Computed values

- methylated amorphous SiO2 (a model of SiOCH), with 2.8 Si-CH3 and 1.4 OH per nm², reaction RuCpEt(CO)2 → Ru(C5H5)Et(CO)* + CO (RuCpEt(CO)2 = dicarbonyl(cyclopentadienyl)(ethyl)ruthenium) at a full inhibitor layer of bis(dimethylamino)dimethylsilane (bound by SiMe2(NMe2)2 + H* → SiC4H12N* + C2H7N; 0.7 per nm²), 1.45 nm² cell: optB88-vdW//r2SCAN+rVV10 (remark: not checked against measurements; one patch of a glass that a learned potential made; the slab may have a lower form) reaction energy with the products still adsorbed, referenced to the separated reactants 1.64 eV, ΔE_rxn (separated reactants → separated products) 1.68 eV
- Si0.5Ge0.5(100)-2×1 capped with one F per dimer atom, etch step (*Ge)(*Si)SiF2 + F(g) → (*Si)SiF3 + *Ge• (F• breaking the Si-Ge back bond, from the Si side; once the site has reacted with 1 F2), at a site where one Si atom starts bonded to F at 1.59, F at 1.59, Si at 2.34, Ge at 2.38 Å, 1.22 nm² cell: RPBE//r2SCAN+rVV10 (remark: not checked against measurements; its electronic state is in doubt; one random arrangement of the alloy) reaction energy relative to the separated reactants -3.74 eV
- OH-terminated amorphous Ta2O5 (4.7 OH nm⁻²), reaction [C4H9S]* + Hf(NMe2)4 → NMe2* + [C4H9S]Hf(NMe2)3 (Hf(NMe2)4 = tetrakis(dimethylamido)hafnium) at a full inhibitor layer of butanethiol (bound by BuSH + OH* → C4H9S* + H2O; 3.1 per nm²), less one molecule per cell,, 1.27 nm² cell: HSE06-D3(BJ)//r2SCAN+rVV10 (remark: not checked against measurements; one patch of a glass that a learned potential made; the slab has a lower form) reaction energy with the products still adsorbed, referenced to the separated reactants -1.55 eV, ΔE_rxn (separated reactants → separated products) -0.22 eV
- CH2CHCCH + O → CHCHCCH + OH reaction with all species adsorbed on Ir(211): optB88-vdW//rev-vdW-DF2 (remark: not checked against measurements) reaction energy with each species adsorbed separately 0.15 eV
- Si(100)-(2×1), with one OH and one H on each dimer, and every OH on the same side of the row, reaction O-H* + MoO2Cl2 → O-MoO2Cl* + HCl, 1.18 nm² cell: HSE06-D3(BJ)//r2SCAN+rVV10 with a ωB97M-V cluster correction (remark: not checked against measurements) reaction energy with the products still adsorbed, referenced to the separated reactants -0.57 eV, ΔE_rxn (separated reactants → separated products) -0.41 eV, energy of desorption of the volatile product 0.16 eV
- the reaction Ru(Me-amd)2(CO)2* + O* → Ru(CH3NC(CH3)NCH2)(Me-amd)(CO)2* + OH* on Ru(10-15), Me-amd: N,N'-dimethylacetamidinate: r2SCAN+rVV10//rev-vdW-DF2 (remark: this method puts whole depositions too far uphill) reaction energy with each species adsorbed separately 0.10 eV
- CH3CHOH(ads) → CH2CHOH(ads) + H(ads) on the Ni(111) surface: r2SCAN+rVV10//rev-vdW-DF2 (remark: not checked against measurements) reaction energy with each species adsorbed separately -0.29 eV
- the reaction MoF3* → MoF2* + F* on Si-terminated hexagonal MoSi2(10-11): RPBE//rev-vdW-DF2 (remark: this method puts whole depositions too far uphill; the surface itself rearranges; a bond is so stretched that an adsorbate may be little more than its pieces) reaction energy with each species adsorbed separately -0.46 eV